Computed values

Calculations on hafnium gold boride (HfAuB) (space group Cmcm, orthorhombic) with r²SCAN yield a reflectance (450 nm) of 43 %, a reflectance (550 nm) of 45 %, a reflectance (633 nm) of 51 % and a reflectance (650 nm) of 51 %. With r²SCAN, we obtain for calcium gallium germanide (Ca2GaGe2) (space group P4/mbm, tetragonal) a reflectance (450 nm) of 50 %, a reflectance (550 nm) of 50 %, a reflectance (633 nm) of 51 % and a reflectance (650 nm) of 51 %. With r²SCAN, we obtain for ordered Hf0.25Zr0.75Al2 (space group R3m, rhombohedral) a reflectance (450 nm) of 55 %, a reflectance (550 nm) of 57 %, a reflectance (633 nm) of 58 % and a reflectance (650 nm) of 59 %. With r²SCAN, we obtain for Ba5Ga5Ge (space group P-6m2) a reflectance (450 nm) of 49 %, a reflectance (550 nm) of 50 %, a reflectance (633 nm) of 50 % and a reflectance (650 nm) of 51 %. With r²SCAN, we obtain for CeRuPO (space group P4/nmm, tetragonal) a reflectance (450 nm) of 35 %, a reflectance (550 nm) of 38 %, a reflectance (633 nm) of 40 % and a reflectance (650 nm) of 41 %. Calculations on the Zr-Cu-Zn compound Zr3CuZn2 (space group P4/mmm, tetragonal) with r²SCAN yield a reflectance (450 nm) of 49 %, a reflectance (550 nm) of 54 %, a reflectance (633 nm) of 56 % and a reflectance (650 nm) of 56 %. Calculations on calcium iridium phosphide (CaIrP) (space group Pmc2_1, orthorhombic) with r²SCAN yield a reflectance (450 nm) of 47 %, a reflectance (550 nm) of 38 %, a reflectance (633 nm) of 39 % and a reflectance (650 nm) of 40 %. With r²SCAN, we obtain for the Mg-Ag-Al compound MgAg3Al2 (space group P4/mmm, tetragonal) a reflectance (450 nm) of 74 %, a reflectance (550 nm) of 69 %, a reflectance (633 nm) of 71 % and a reflectance (650 nm) of 71 %.